{"compound": "Cl transfer from adsorbed SiCl3N(CH3)2 to the Si/Ti-terminated C54-TiSi2(131) surface (unit cell with a < b < c) to give SiCl2N(CH3)2* and Cl*", "method": "r2SCAN+rVV10//rev-vdW-DF2", "remark": "the same calculation in rev-vdW-DF2 missed its lab check", "energy barrier for the surface reaction from the adsorbed initial state [eV]": 0.22, "transition-state level on the energy profile, with the gas-phase reactant as zero [eV]": -1.05}
{"compound": "gaseous WClBr", "system": "name: bromochlorotungsten", "method": "ωB97X-D3(BJ)", "remark": "a ground state's spin is unsure", "W–Cl interatomic distance [angstrom]": 2.268, "W–Br interatomic distance [angstrom]": 2.408, "Br–W–Cl angle [degrees]": 140}
{"compound": "splitting of the silicon model compound SiH(OH)2-SiH3 at the Si-Si bond by the OH⁻ anion in water", "system": "3 added explicit waters, c(etchant) = 1 mol/L, along the associative path", "method": "PBE0-D3(BJ)/SMD//B3LYP-D4", "remark": "this method missed its lab check; the change with temperature is unreliable", "log10 of the per-bond transition state theory rate in s⁻¹ at 80 °C in 1 M etchant": 6.0}
{"compound": "gaseous MnH(CO)3", "system": "name: tricarbonylhydridomanganese", "method": "binary-encounter-Bethe (BEB) theory on Hartree-Fock orbitals with an ωB97M-V threshold", "remark": "not checked against measurements; Hartree-Fock's electronic state may differ from DFT's; a ground state's spin is unsure", "Maxwellian electron-impact ionization rate coefficient at T_e = 2 eV [m³/s]": 3.5e-16, "Maxwellian electron-impact ionization rate coefficient at T_e = 3 eV [m³/s]": 2.1e-15, "Maxwellian electron-impact ionization rate coefficient at T_e = 5 eV [m³/s]": 1.2e-14, "Maxwellian electron-impact ionization rate coefficient at T_e = 10 eV [m³/s]": 6.3e-14}
{"compound": "HCl-mediated Al–O bond scission in [Al(OH)3–OSi(OH)3]⁻ (Al silicate cluster model) in water", "system": "3 additional explicit water molecules, 1 M preassociated etchant, incoming ligand binds to the metal first", "method": "r2SCAN-D4/SMD//B3LYP-D4", "remark": "this method missed its lab check; the metal has fewer neighbors than in many solids, so may react far more easily than its film; the metal may hold too few waters; ωB97M-V's barriers on metals are below measured ones; forms with a further bridge, which can be much lower, were left out", "activation free energy at 25 °C (largest rise from the reactants or any earlier minimum) [kJ/mol]": 53.1, "log10 of the Eyring rate constant per bond (s⁻¹) at 25 °C and 1 M preassociated etchant": 3.5}
{"compound": "an isolated pair of neutral Al and Mn atoms", "system": "lowest electronic state found, head-on collision, by centre-of-mass energy", "method": "scalar-relativistic LDA", "remark": "not checked against measurements", "r_min(E = 1000 eV) [angstrom]": 0.4341, "r_min(E = 3000 eV) [angstrom]": 0.2861}
{"compound": "a free-standing (001) film of 6 cation layers cut from polar orthorhombic (Pca21) HfO2", "system": "polar axis c, with 2 NH3 taken up on each face per 26 Å² cell, faces named by its polarization as cut", "method": "one-shot HSE06 on r2SCAN+rVV10 orbitals and geometries", "remark": "not checked against measurements", "energy of the parent bulk crystal relative to the bulk monoclinic (P21/c) phase [meV per cation]": 71.9}
{"compound": "interstitial O near the interface of amorphous SiO2 on amorphous InGaZnO4", "system": "6.2 Å into the amorphous InGaZnO4 from interface 2, bonded to 1 In + 1 O + 1 Zn at charge +2, bonded to 2 Ga + 1 In + 1 Zn at charge -2, Fermi level at the VBM of amorphous InGaZnO4, against O2 molecules", "method": "HISS", "remark": "one site in one model; not converged with the cell's size; an unsure charge correction; not checked against measurements", "formation energy for a defect charge of +2 [eV]": -2.32}
{"compound": "p(2×2) asymmetric-dimer model of clean Si(100)", "system": "one impact of a neutral 12 eV He atom, incident along the normal, aimed at a point 0.1 Å from the middle of the widest gap between the top atoms, on a line that passes 2.00 Å from Si 1.4 Å below the top and 0.10 Å from Si 2.7 Å below the top, slab at 0 K, depths below the host's highest atom, negative above it", "method": "r2SCAN molecular dynamics", "remark": "one trajectory, not a mean", "distance between the projectile and the closest atom at time 19.4 fs [angstrom]": 1.90, "distance between the projectile and the closest atom at time 23 fs [angstrom]": 2.46, "distance between the projectile and the closest atom at time 26.4 fs [angstrom]": 2.73, "distance between the projectile and the closest atom at time 29.8 fs [angstrom]": 2.75, "distance between the projectile and the closest atom at time 33.2 fs [angstrom]": 2.92, "distance between the projectile and the closest atom at time 36.5 fs [angstrom]": 3.22}
{"compound": "amorphous InGaZnO4 quenched at 3 K/ps", "system": "metal with the most spin at an O vacancy (charge +1)", "method": "r²SCAN", "remark": "not checked against measurements; a learned potential made the glass; this method's Ga and In couplings were 30 to 70% too small in two measured radicals; the isotropic part lacks core polarization; such forms are almost never the stable ones; some sites may ionize in a larger cell", "isotropic ⁶⁹Ga hyperfine coupling (mean over 19 sites where that is Ga) [MHz]": 1754, "isotropic ⁶⁹Ga hyperfine coupling (lowest of 19 sites where that is Ga) [MHz]": 542, "isotropic ⁶⁹Ga hyperfine coupling (highest of 19 sites where that is Ga) [MHz]": 3026, "scatter (1σ) of the isotropic ⁶⁹Ga hyperfine coupling (over 19 sites where that is Ga) [MHz]": 666}
{"compound": "WO3(001) (monoclinic phase, bare surface)", "system": "ligand transfer O* + NbF5 → O-NbF4* + F*, which hands F to a top W atom (originally bonded to 5 O), lateral cell area of 1.08 nm²", "method": "RPBE//r2SCAN+rVV10", "remark": "not checked against measurements", "initial-state adsorption energy E_ads (negative values indicate binding) [eV]": -0.13, "reaction energy ΔE = E(product) − E(separated reactants), most favorable site found [eV]": 1.24}
{"compound": "non-crystalline SiO2 with 4.1 surface OH groups per square nanometer", "system": "reaction O-H* + Hf(OiPr)4 → O-Hf(OiPr)3* + iPrOH (Hf(OiPr)4 = tetraisopropoxohafnium), lateral cell area: 1.45 nm²", "method": "ωB97M-V//r2SCAN+rVV10", "remark": "r2SCAN+rVV10 missed its lab check on barriers; a lower path may exist; one patch of a glass that a learned potential made; the slab has a lower form", "E_a from the adsorbed state [eV]": 0.38, "apparent activation energy relative to the separated reactants [eV]": -1.26}